Computed values

- Ca4O19Ta6 (space group I23), (100) face: band alignment (HSE06, as a correction to r2SCAN+rVV10) (remark: about 1.0 eV less on a face of like energy) HSE06 barrier height min(Φ_e, Φ_h) from TiO2 (rutile) 0.28 eV, HSE06 hole injection barrier from rutile TiO2 0.28 eV
- Sc11Nb3O24 (space group P1), (12-1) surface: band alignment (HSE06, as a correction to r2SCAN+rVV10) (remark: a learned potential puts a cut that couldn't be used 0.21 J/m² lower) HSE06 barrier height min(Φ_e, Φ_h) from TiO2 (rutile) -0.58 eV, HSE06 hole injection barrier from rutile TiO2 -0.58 eV, HSE06 conduction band offset at the most stable surface relative to rutile TiO2 1.99 eV
- Br4CsNbS (space group C2), (100) face: band alignment (HSE06, as a correction to r2SCAN+rVV10) HSE06 barrier height min(Φ_e, Φ_h) from TiO2 (rutile) -0.81 eV, HSE06 hole injection barrier from rutile TiO2 -0.81 eV, HSE06 conduction band offset at the most stable surface relative to rutile TiO2 0.13 eV
- MgN2Zr (space group I41/amd), (001) face: band alignment (HSE06, as a correction to r2SCAN+rVV10) HSE06 barrier height min(Φ_e, Φ_h) from TiO2 (rutile) -3.55 eV, HSE06 hole injection barrier from rutile TiO2 -3.55 eV, HSE06 conduction band offset at the most stable surface relative to rutile TiO2 1.70 eV
- TmTaO4 (space group P2/c), (010) surface: band alignment (HSE06, as a correction to r2SCAN+rVV10) (remark: 4f levels left out) HSE06 barrier height min(Φ_e, Φ_h) from TiO2 (rutile) 0.50 eV, HSE06 hole injection barrier from rutile TiO2 0.50 eV, HSE06 conduction band offset at the most stable surface relative to rutile TiO2 1.81 eV
- Hg2TeI3 (space group P21/c), (10-2) surface: band alignment (HSE06, as a correction to r2SCAN+rVV10) HSE06 barrier height min(Φ_e, Φ_h) from TiO2 (rutile) -1.52 eV, HSE06 hole injection barrier from rutile TiO2 -1.52 eV, HSE06 conduction band offset at the most stable surface relative to rutile TiO2 0.68 eV
- Cd(NO3)(OH)·H2O (space group Pbca), (010) surface: band alignment (HSE06, as a correction to r2SCAN+rVV10) HSE06 barrier height min(Φ_e, Φ_h) from TiO2 (rutile) 0.26 eV, HSE06 hole injection barrier from rutile TiO2 0.26 eV, HSE06 conduction band offset at the most stable surface relative to rutile TiO2 1.64 eV
- GeSe2 (germanium(IV) selenide) (space group P42/nmc), (001) face: band alignment (HSE06, as a correction to r2SCAN+rVV10) HSE06 barrier height min(Φ_e, Φ_h) from TiO2 (rutile) -2.85 eV, HSE06 hole injection barrier from rutile TiO2 -2.85 eV, HSE06 conduction band offset at the most stable surface relative to rutile TiO2 0.61 eV
- SiS2 (silicon(IV) sulfide) (space group P42/nmc), (001) face: band alignment (HSE06, as a correction to r2SCAN+rVV10) HSE06 barrier height min(Φ_e, Φ_h) from TiO2 (rutile) -2.09 eV, HSE06 hole injection barrier from rutile TiO2 -2.09 eV, HSE06 conduction band offset at the most stable surface relative to rutile TiO2 1.21 eV
- LaAsO4 (space group I41/a), (001) surface: band alignment (HSE06, as a correction to r2SCAN+rVV10) HSE06 barrier height min(Φ_e, Φ_h) from TiO2 (rutile) -0.07 eV, HSE06 hole injection barrier from rutile TiO2 -0.07 eV, HSE06 conduction band offset at the most stable surface relative to rutile TiO2 3.01 eV
- Pb4SnTeS4 (space group R3m), (0001) surface: band alignment (HSE06, as a correction to r2SCAN+rVV10) (remark: about 0.3 eV less on a face of like energy) HSE06 barrier height min(Φ_e, Φ_h) from TiO2 (rutile) -3.95 eV, HSE06 hole injection barrier from rutile TiO2 -3.95 eV
- SiSe2 (silicon(IV) selenide) (space group P42/nmc), (001) face: band alignment (HSE06, as a correction to r2SCAN+rVV10) HSE06 barrier height min(Φ_e, Φ_h) from TiO2 (rutile) -2.96 eV, HSE06 hole injection barrier from rutile TiO2 -2.96 eV, HSE06 conduction band offset at the most stable surface relative to rutile TiO2 1.37 eV
- Br4NbRbS (space group C2), (100) face: band alignment (HSE06, as a correction to r2SCAN+rVV10) HSE06 barrier height min(Φ_e, Φ_h) from TiO2 (rutile) -0.80 eV, HSE06 hole injection barrier from rutile TiO2 -0.80 eV, HSE06 conduction band offset at the most stable surface relative to rutile TiO2 -0.01 eV
- Lu2O6W (space group P2/c), (013) face: band alignment (HSE06, as a correction to r2SCAN+rVV10) HSE06 barrier height min(Φ_e, Φ_h) from TiO2 (rutile) -0.34 eV, HSE06 hole injection barrier from rutile TiO2 -0.34 eV, HSE06 conduction band offset at the most stable surface relative to rutile TiO2 1.70 eV